{"formula": "ThCr2Si2-type LaPd₂As₂", "case": "r2SCAN-optimized geometry", "xc": "r²SCAN", "G/A (ballistic) across (001) [×10¹⁵ S/m²]": 0.443, "G/A (ballistic) across (100) [×10¹⁵ S/m²]": 0.352, "G/A (ballistic) across (110) [×10¹⁵ S/m²]": 0.364, "G/A (ballistic) across (101) [×10¹⁵ S/m²]": 0.373, "G/A (ballistic) across (111) [×10¹⁵ S/m²]": 0.374}
{"formula": "PdAsS", "sg": "No. 198", "case": "r2SCAN-optimized geometry", "xc": "PBEsol", "G/A (ballistic) across (001) [×10¹⁵ S/m²]": 0.356, "G/A (ballistic) across (110) [×10¹⁵ S/m²]": 0.370, "G/A (ballistic) across (111) [×10¹⁵ S/m²]": 0.389}
{"formula": "L21 Pd₂HfAl", "case": "r2SCAN-optimized geometry", "xc": "LAK", "remark": "the lattice has imaginary phonons at 295 K in one or more functionals", "G/A (ballistic) across (001) [×10¹⁵ S/m²]": 0.560, "G/A (ballistic) across (110) [×10¹⁵ S/m²]": 0.635, "G/A (ballistic) across (111) [×10¹⁵ S/m²]": 0.682}
{"formula": "Li₂CuSn", "sg": "No. 216", "case": "r2SCAN-optimized geometry", "xc": "r2SCAN + SOC", "G/A (ballistic) across (001) [×10¹⁵ S/m²]": 0.657, "G/A (ballistic) across (110) [×10¹⁵ S/m²]": 0.659, "G/A (ballistic) across (111) [×10¹⁵ S/m²]": 0.678}
{"formula": "Heusler LiAg₂In", "sg": "No. 225", "xc": "r2SCAN + SOC", "remark": "not checked against measurements", "G/A (ballistic) across (001) [×10¹⁵ S/m²]": 0.795, "G/A (ballistic) across (110) [×10¹⁵ S/m²]": 0.768, "G/A (ballistic) across (111) [×10¹⁵ S/m²]": 0.795, "orientation-averaged ballistic conductance per unit area [×10¹⁵ S/m²]": 0.784}
{"formula": "LaPd₂Si₂", "sg": "No. 139", "case": "r2SCAN-optimized geometry", "xc": "LAK", "G/A (ballistic) across (001) [×10¹⁵ S/m²]": 0.735, "G/A (ballistic) across (100) [×10¹⁵ S/m²]": 0.524, "G/A (ballistic) across (110) [×10¹⁵ S/m²]": 0.511, "G/A (ballistic) across (101) [×10¹⁵ S/m²]": 0.582, "G/A (ballistic) across (111) [×10¹⁵ S/m²]": 0.542}
{"formula": "B19 WIr", "sg": "No. 51", "case": "r2SCAN-relaxed structure, b < a < c", "xc": "LAK", "G/A (ballistic) across (001) [×10¹⁵ S/m²]": 0.760, "G/A (ballistic) across (100) [×10¹⁵ S/m²]": 0.974, "G/A (ballistic) across (010) [×10¹⁵ S/m²]": 0.956, "G/A (ballistic) across (110) [×10¹⁵ S/m²]": 1.01, "G/A (ballistic) across (101) [×10¹⁵ S/m²]": 0.919, "G/A (ballistic) across (011) [×10¹⁵ S/m²]": 0.950}
{"formula": "face-centered cubic metallic lead", "xc": "RPBE", "remark": "not checked against measurements; the lattice has imaginary phonons at 295 K in one or more functionals", "G/A (ballistic) across (001) [×10¹⁵ S/m²]": 0.897, "G/A (ballistic) across (110) [×10¹⁵ S/m²]": 0.813, "G/A (ballistic) across (111) [×10¹⁵ S/m²]": 0.857, "orientation-averaged ballistic conductance per unit area [×10¹⁵ S/m²]": 0.856}
{"formula": "LuAu₄", "sg": "No. 87", "case": "r2SCAN-optimized geometry", "xc": "r2SCAN + SOC", "G/A (ballistic) across (001) [×10¹⁵ S/m²]": 0.432, "G/A (ballistic) across (100) [×10¹⁵ S/m²]": 0.430, "G/A (ballistic) across (110) [×10¹⁵ S/m²]": 0.436, "G/A (ballistic) across (101) [×10¹⁵ S/m²]": 0.458, "G/A (ballistic) across (111) [×10¹⁵ S/m²]": 0.464}
{"formula": "BaMg2Si2", "sg": "I4/mmm", "case": "r2SCAN structure", "xc": "r²SCAN", "G/A (ballistic) across (001) [×10¹⁵ S/m²]": 0.101, "G/A (ballistic) across (100) [×10¹⁵ S/m²]": 0.119, "G/A (ballistic) across (110) [×10¹⁵ S/m²]": 0.121, "G/A (ballistic) across (101) [×10¹⁵ S/m²]": 0.120, "G/A (ballistic) across (111) [×10¹⁵ S/m²]": 0.120}
{"formula": "ScAg₂", "sg": "No. 139", "case": "r2SCAN-optimized geometry", "xc": "r2SCAN + SOC", "G/A (ballistic) across (001) [×10¹⁵ S/m²]": 0.411, "G/A (ballistic) across (100) [×10¹⁵ S/m²]": 0.438, "G/A (ballistic) across (110) [×10¹⁵ S/m²]": 0.482, "G/A (ballistic) across (101) [×10¹⁵ S/m²]": 0.451, "G/A (ballistic) across (111) [×10¹⁵ S/m²]": 0.474}
{"formula": "Pt₂CuIn", "sg": "No. 123", "case": "r2SCAN-optimized geometry", "xc": "PBEsol", "G/A (ballistic) across (001) [×10¹⁵ S/m²]": 0.555, "G/A (ballistic) across (100) [×10¹⁵ S/m²]": 0.417, "G/A (ballistic) across (110) [×10¹⁵ S/m²]": 0.418, "G/A (ballistic) across (101) [×10¹⁵ S/m²]": 0.512, "G/A (ballistic) across (111) [×10¹⁵ S/m²]": 0.487}
{"formula": "LuAl", "sg": "No. 57", "case": "relaxed using the r2SCAN functional, c the shortest axis and b the longest", "xc": "r²SCAN", "G/A (ballistic) across (001) [×10¹⁵ S/m²]": 0.424, "G/A (ballistic) across (100) [×10¹⁵ S/m²]": 0.261, "G/A (ballistic) across (010) [×10¹⁵ S/m²]": 0.286, "G/A (ballistic) across (110) [×10¹⁵ S/m²]": 0.280, "G/A (ballistic) across (101) [×10¹⁵ S/m²]": 0.360, "G/A (ballistic) across (011) [×10¹⁵ S/m²]": 0.395}
{"formula": "Y3Tl5", "sg": "Cmcm", "case": "r2SCAN structure, axes b < a < c", "xc": "PBEsol", "G/A (ballistic) across (111) [×10¹⁵ S/m²]": 0.315}
{"formula": "Y₂AlGe₃", "sg": "No. 62", "case": "r2SCAN-relaxed structure, b < a < c", "xc": "HSE06", "G/A (ballistic) across (001) [×10¹⁵ S/m²]": 0.177, "G/A (ballistic) across (100) [×10¹⁵ S/m²]": 0.371, "G/A (ballistic) across (010) [×10¹⁵ S/m²]": 0.190, "G/A (ballistic) across (110) [×10¹⁵ S/m²]": 0.274, "G/A (ballistic) across (101) [×10¹⁵ S/m²]": 0.354, "G/A (ballistic) across (011) [×10¹⁵ S/m²]": 0.189}
{"formula": "LaAg2", "sg": "Imma", "case": "r2SCAN structure, axes a < b < c", "xc": "r²SCAN", "G/A (ballistic) across (001) [×10¹⁵ S/m²]": 0.478, "G/A (ballistic) across (100) [×10¹⁵ S/m²]": 0.538, "G/A (ballistic) across (010) [×10¹⁵ S/m²]": 0.426, "G/A (ballistic) across (110) [×10¹⁵ S/m²]": 0.523, "G/A (ballistic) across (101) [×10¹⁵ S/m²]": 0.528, "G/A (ballistic) across (011) [×10¹⁵ S/m²]": 0.471}
{"formula": "Ta₂CrB₂", "sg": "No. 127", "case": "r2SCAN-optimized geometry", "xc": "HSE06", "G/A (ballistic) across (001) [×10¹⁵ S/m²]": 0.217, "G/A (ballistic) across (100) [×10¹⁵ S/m²]": 0.244, "G/A (ballistic) across (110) [×10¹⁵ S/m²]": 0.241, "G/A (ballistic) across (101) [×10¹⁵ S/m²]": 0.233, "G/A (ballistic) across (111) [×10¹⁵ S/m²]": 0.240}
{"formula": "IrGa₂", "sg": "No. 63", "case": "structure optimized with r2SCAN, axes chosen so that b > c > a", "xc": "HSE06", "G/A (ballistic) across (111) [×10¹⁵ S/m²]": 0.537}
{"formula": "ZrCu4Ag", "sg": "F-43m", "case": "r2SCAN structure", "xc": "HSE06", "G/A (ballistic) across (001) [×10¹⁵ S/m²]": 0.640, "G/A (ballistic) across (110) [×10¹⁵ S/m²]": 0.676, "G/A (ballistic) across (111) [×10¹⁵ S/m²]": 0.668}
{"formula": "B19 MoIr", "case": "r2SCAN-relaxed structure, b < a < c", "xc": "LAK", "G/A (ballistic) across (111) [×10¹⁵ S/m²]": 1.12}
{"formula": "klockmannite CuSe", "sg": "P63/mmc", "case": "r2SCAN structure", "xc": "PBEsol", "G/A (ballistic) across (0001) [×10¹⁵ S/m²]": 0.145, "G/A (ballistic) across (10-10) [×10¹⁵ S/m²]": 0.371, "G/A (ballistic) across (11-20) [×10¹⁵ S/m²]": 0.377, "G/A (ballistic) across (10-11) [×10¹⁵ S/m²]": 0.364}
{"formula": "full-Heusler LiRhGa₂", "xc": "HSE06", "remark": "not checked against measurements", "G/A (ballistic) across (001) [×10¹⁵ S/m²]": 0.926, "G/A (ballistic) across (110) [×10¹⁵ S/m²]": 0.889, "G/A (ballistic) across (111) [×10¹⁵ S/m²]": 0.925, "orientation-averaged ballistic conductance per unit area [×10¹⁵ S/m²]": 0.913}
{"formula": "Re₃B", "sg": "No. 63", "xc": "TASK", "remark": "not checked against measurements; the lattice has imaginary phonons at 295 K in one or more functionals", "G/A (ballistic) across (001) [×10¹⁵ S/m²]": 0.828, "G/A (ballistic) across (100) [×10¹⁵ S/m²]": 0.915, "G/A (ballistic) across (010) [×10¹⁵ S/m²]": 0.531, "G/A (ballistic) across (110) [×10¹⁵ S/m²]": 0.894, "G/A (ballistic) across (101) [×10¹⁵ S/m²]": 0.929, "G/A (ballistic) across (011) [×10¹⁵ S/m²]": 0.767}
{"formula": "La3Nb2N6", "sg": "I4/mmm", "case": "r2SCAN structure", "xc": "r2SCAN + SOC", "G/A (ballistic) across (001) [×10¹⁵ S/m²]": 0.0354, "G/A (ballistic) across (100) [×10¹⁵ S/m²]": 0.247, "G/A (ballistic) across (110) [×10¹⁵ S/m²]": 0.264, "G/A (ballistic) across (101) [×10¹⁵ S/m²]": 0.243, "G/A (ballistic) across (111) [×10¹⁵ S/m²]": 0.262}